Calculated properties

compound, space group, case, method, remark, result
"the aqueous cleavage of the Ga-O bond of Ga(OH)2(H2O)-OZn(OH)(H2O)2 (a cluster model of an oxide of In, Ga, Zn or Sn, such as IGZO or ITO) by HF", -, "3 further explicit waters, etchant at 1 mol/L, a path on which the metal first binds the new group", ωB97M-V/SMD//B3LYP-D4, "this method missed its lab check; includes the metal's uptake of water; the metal may hold too few waters; forms with a further bridge, which can be much lower, were left out", Eel(reactant complex) − Eel(separated reactants) -107.9 kJ mol⁻¹; TS1 electronic energy relative to the free reactants (Ga-F bond forms) -82.9 kJ mol⁻¹
hydroxyl-terminated wurtzite ZnO(0001) with bridging OH at a surface density of 5.6 nm⁻², -, "C atom (in C2H7OSn; bonded to 3 H and Sn; one of 2 alike) of the adsorbed product of the step O-SnMe3* + H2O → O-SnMe2(OH)* + CH4 (earlier: SnMe4 binds at O-H and loses Me as CH4), 0.92 nm⁻² coverage", PBEsol ΔSCF on r2SCAN+rVV10 geometries, "its lab check passed, but had no case like this; the slab has an unscreened polarization field; the slab's own field lowers the top's lines by roughly 0.2 eV against the substrate's; the product may have lower forms", "C 1s binding energy (referenced to the vacuum level of the adsorbate-free surface, calibrated to one measured line) 287.99 eV"
decomposition of SiH₄* into SiH₃* and H* over Si-terminated C54 TiSi₂(111) with CH₃ preadsorbed at 10.3 × 10¹⁴ cm⁻², -, surface cell area 1.36 nm², harmonic transition-state theory on rev-vdW-DF2, this method missed its lab check on clean surfaces' barriers; the surface itself rearranges; the layer has a lower arrangement that the search missed; may include a further rebuilding of the surface, lg(k_fwd/s⁻¹) at 200 °C 1.0; lg(k_fwd/s⁻¹) at 300 °C 2.5; lg(k_fwd/s⁻¹) at 400 °C 3.6
gaseous CoCl2(PMe3), -, name: dichloro(trimethylphosphine)cobalt, G0W0@ωB97X-D3(BJ)//ωB97X-D3(BJ), not checked against measurements, "vertical ionization energy from occupied level 1 (counted from the HOMO, degenerate levels as one) 8.9 eV; vertical ionization energy from occupied level 2 (counted from the HOMO, degenerate levels as one) 9.4 eV; vertical ionization energy from occupied level 3 (counted from the HOMO, degenerate levels as one) 10.0 eV; vertical ionization energy from occupied level 4 (counted from the HOMO, degenerate levels as one) 10.2 eV; vertical ionization energy from occupied level 5 (counted from the HOMO, degenerate levels as one) 10.3 eV; vertical ionization energy from occupied level 6 (counted from the HOMO, degenerate levels as one) 10.6 eV"
c-indium(III) oxide, -, "Tc_In center, charge +2, spin 1, on the In site with 6 O at a mean 2.19 Å, about C2 symmetry, nucleus: In with 6 O at 2.12 to 2.36 Å, 3.87 Å from the atom with the most spin, mean of 2 alike", DD-PBE0 on HSE06 geometries, the isotropic part lacks core polarization, ¹¹⁵In isotropic hyperfine constant 10.3 MHz; ¹¹⁵In dipolar hyperfine coupling T (A∥ = A_iso + 2T) 1.00 MHz
amorphous HfO2 with 6.7 OH per nm², -, "Cl atom (bonded to Al; accepting an H bond from O) of intact adsorbed AlMeCl2, coverage 0.84 per nm²", r2SCAN+rVV10, "one small patch, and a learned potential made the glass; partly dissociated, with a bond stretched by over 18%", internuclear distance of the chlorine-aluminum bond 2.32 angstrom; H-to-acceptor distance in the hydrogen bond received from oxygen 2.20 angstrom; height above the topmost non-hydrogen atom of the adsorbate-free surface 0.4 angstrom
rhombohedral germanium telluride (GeTe), R3m, "polar rhombohedral structure, in uniaxial strain normal to (11-20), lateral lattice held", RPBE, -, true stress at 1.2% elongation 0.85 GPa; true stress at 3% elongation 1.98 GPa
ZrO₂/SiO₂/Si(001), -, Si atom (bonded to 3 Si at 2.35 to 2.42 Å; 0.0 Å from the defect's centre; 0.4 Å into the Si from the Si/SiO2 interface at the channel's lower face) at a Si dangling bond (backed by three Si) (charge -1; 0.4 Å into the Si from the Si/SiO2 interface at the channel's lower face) in a stack, HSE06 ΔSCF, atoms' shifts narrowly missed their lab check; one small model of the interface; the frozen core made Si's shifts 12% too large in test molecules, Si 2p core-level shift relative to the same atom in the defect-free structure -1.44 eV